{"compound": "SrMg3(P2O7)2", "space_group": "P21/c", "system": "at 600 K", "method": "DFT (r2SCAN)", "phonon frequency at 50% of cumulative κ_lat (grain size 100 nm) [cm^-1]": 72, "phonon frequency at 90% of cumulative κ_lat (grain size 100 nm) [cm^-1]": 257}
{"compound": "Ca7CuPt2O12", "space_group": "No. 5", "system": "absolute temperature 600 K", "method": "DFT (r2SCAN)", "phonon frequency at 50% of cumulative κ_lat (grain size 100 nm) [cm^-1]": 65, "phonon frequency at 90% of cumulative κ_lat (grain size 100 nm) [cm^-1]": 239}